When NaBa₂InO₂(O₂)₂ [#5] is calculated with DFT-r2SCAN, the density is 5.56 g/cm3, the signed distance to the hull of all other phases (positive above) is 132 meV per atom and the cohesive energy of the solid is 4.33 eV/atom.

We ran DFT-r2SCAN on sulvanite-type copper vanadium selenide and found that its density is 5.32 g/cm3, its signed distance to the hull of all other phases (positive above) is -131 meV per atom and its cohesive energy of the solid is 3.88 eV/atom.

When cesium nickel fluoride [#221] is calculated with r²SCAN+U, the density is 5.61 g/cm3 and the signed distance to the hull of all other phases (positive above) is 55 meV per atom.

We ran DFT-r2SCAN on TlBiHf₂O₆ [#146] and found that its density is 9.92 g/cm3, its signed distance to the hull of all other phases (positive above) is 62 meV per atom and its cohesive energy of the solid is 6.05 eV/atom.

When Th2O3Se [P4/nmm] is calculated with r²SCAN+rVV10, the density is 9.76 g/cm3, the signed distance to the hull of all other phases (positive above) is 4 meV per atom and the cohesive energy of the solid is 7.75 eV/atom.

We ran DFT-r2SCAN on K₄CuO₄ [#2] and found that its density is 2.96 g/cm3, its signed distance to the hull of all other phases (positive above) is 26 meV per atom and its cohesive energy of the solid is 3.24 eV/atom.

When BeMn₃O₄ [#121] is calculated with r²SCAN+U, the density is 4.39 g/cm3 and the signed distance to the hull of all other phases (positive above) is 58 meV per atom.

We ran DFT-PBE on TaS2Cl2 [C2/m] and found that its density is 3.93 g/cm3, its signed distance to the hull of all other phases (positive above) is 52 meV per atom and its cohesive energy of the solid is 4.45 eV/atom.